When an O atom (bonded to 1 In and 2 Ga; 3.23 Å from the defect) at an O vacancy with one H 2.8 Å away (charge -1; as H on metal; the missing O was bonded to 4 In; the metals nearest to the vacant site are In at 1.7 Å, In at 2.0 Å, In at 2.2 Å, In at 2.4 Å and Ga at 3.4 Å) in amorphous oxide with a metal composition of In:Ga:Zn = 3:2:1 is calculated with LAK on r²SCAN geometries (remark: such values missed their lab check; a learned potential made the glass; it may ionize in a larger cell; metals trap two of the electrons, and in HSE06 such forms are almost never as stable as charge +1), the quadrupole coupling C_Q of ¹⁷O is 3.87 MHz. We ran r²SCAN on an O atom (bonded to 4 Zn; 2.86 Å from the defect) at an O vacancy with one H 4.0 Å away (charge -1; as H on metal; the missing O was bonded to 1 In, 1 Ga and 1 Zn; the metals nearest to the vacant site are Ga at 1.4 Å, In at 1.7 Å, Zn at 2.2 Å, Zn at 3.3 Å and In at 3.5 Å) in amorphous InGaZnO4 (remark: such values missed their lab check; a learned potential made the glass; metals trap two of the electrons, and in HSE06 such forms are almost never as stable as charge +1) and found that its quadrupole coupling C_Q of ¹⁷O is 2.40 MHz and its field-gradient asymmetry η is 0.35. When an O atom (bonded to 2 In, 1 Ga and 1 Zn at 1.88 to 2.23 Å) in amorphous oxide with a metal composition of In:Ga:Zn = 2:1:3 (defect-free, melt-quenched sample 5) is calculated with LAK on r²SCAN geometries (remark: such values missed their lab check; a learned potential made the glass), the quadrupole coupling C_Q of ¹⁷O is -1.76 MHz. We ran HSE06 on r²SCAN geometries on an O atom (of a hydroxyl; neighbours Ga at 1.98 Å (which has 6 O), In at 2.23 Å (7 O); H at 0.964 Å; 0.96 Å from the defect) at interstitial H (charge -1; as a hydroxyl; nearest metals Ga at 2.6 Å, In at 2.7 Å, Ga at 2.8 Å, Ga at 3.1 Å and Ga at 3.2 Å) in amorphous In-Ga-O with In:Ga = 1:5 (remark: such values missed their lab check; a learned potential made the glass; metals trap two of the electrons, and in HSE06 such forms are almost never as stable as charge +1; includes a lasting rearrangement of the glass) and found that its quadrupole coupling C_Q of ¹⁷O is -7.33 MHz and its field-gradient asymmetry η is 0.71. We ran r²SCAN on an O atom (bonded to 3 Ga; 2.83 Å from the defect) at an O vacancy holding one H (charge +1; as H on metal; the missing O was bonded to 3 Ga; nearest metals Ga at 1.8 Å, Ga at 2.3 Å, Ga at 3.1 Å, Zn at 3.1 Å and Ga at 3.5 Å) in amorphous Ga-Zn-O with Ga:Zn = 5:1 (remark: such values missed their lab check; a learned potential made the glass) and found that its quadrupole coupling C_Q of ¹⁷O is 5.89 MHz and its field-gradient asymmetry η is 0.10. When an O atom (bonded to 3 In and 1 Zn at 1.99 to 2.21 Å) in amorphous In-Zn-O with In:Zn = 2:1 (defect-free, melt-quenched sample 6) is calculated with r²SCAN with semicore states (remark: such values missed their lab check; a learned potential made the glass), the quadrupole coupling C_Q of ¹⁷O is -3.01 MHz. We ran LAK on r²SCAN geometries on an O atom (bonded to 3 In; 2.54 Å from the defect) at an O vacancy (charge +2; the missing O was bonded to 2 In and 2 Ga; nearest metals Ga at 2.3 Å, In at 2.3 Å, Ga at 2.4 Å, In at 2.6 Å and Ga at 3.4 Å) in amorphous In-Ga-O with In:Ga = 3:1 (remark: such values missed their lab check; a learned potential made the glass; includes a lasting rearrangement of the glass) and found that its quadrupole coupling C_Q of ¹⁷O is 4.26 MHz. We ran HSE06 on r²SCAN geometries on an O atom (bonded to 2 Ga and 1 Zn; 2.85 Å from the defect) at interstitial H (charge -1; as H on metal; nearest metals Ga at 1.6 Å, Ga at 2.0 Å, Ga at 2.5 Å, Ga at 3.1 Å and Zn at 3.4 Å) in amorphous Ga-Zn-O with Ga:Zn = 2:1 (remark: such values missed their lab check; a learned potential made the glass; usually not the lowest form at this charge) and found that its quadrupole coupling C_Q of ¹⁷O is 4.67 MHz. When an O atom (bonded to 3 Ga; 3.30 Å from the defect) at an O vacancy with one H 2.9 Å away (charge -1; as H on metal; the missing O was bonded to 3 Ga; the metals nearest to the vacant site are Ga at 1.3 Å, Ga at 1.6 Å, Ga at 2.6 Å, Ga at 3.5 Å and Ga at 3.5 Å) in amorphous form of Ga2O3 is calculated with LAK on r²SCAN geometries (remark: such values missed their lab check; a learned potential made the glass; metals trap two of the electrons), the quadrupole coupling C_Q of ¹⁷O is 5.38 MHz. When an O atom (bonded to 1 In and 2 Ga; 3.32 Å from the defect) at interstitial H (charge +1; as a hydroxyl; nearest metals Zn at 2.4 Å, Ga at 2.5 Å, Ga at 2.5 Å, In at 2.7 Å and In at 2.8 Å) in amorphous oxide with a metal composition of In:Ga:Zn = 1:4:1 is calculated with r²SCAN (remark: such values missed their lab check; a learned potential made the glass), the quadrupole coupling C_Q of ¹⁷O is 5.29 MHz and the field-gradient asymmetry η is 0.46. We ran LAK on r²SCAN geometries on an O atom (bonded to 1 In and 2 Ga at 1.83 to 2.25 Å) in amorphous oxide with a metal composition of In:Ga:Zn = 1:3:6 (defect-free, melt-quenched sample 5) (remark: such values missed their lab check; a learned potential made the glass) and found that its quadrupole coupling C_Q of ¹⁷O is 4.45 MHz. We ran HSE06 on r²SCAN geometries on an O atom (bonded to 2 In and 1 Ga; 3.51 Å from the defect) at an O vacancy (charge +2; the missing O was bonded to 1 In, 1 Ga and 1 Zn; nearest metals Zn at 1.7 Å, Ga at 1.9 Å, In at 2.3 Å, Ga at 3.5 Å and Ga at 3.8 Å) in amorphous In-Ga-Zn oxide (In:Ga:Zn = 2:3:1) (remark: such values missed their lab check; a learned potential made the glass) and found that its quadrupole coupling C_Q of ¹⁷O is 5.11 MHz.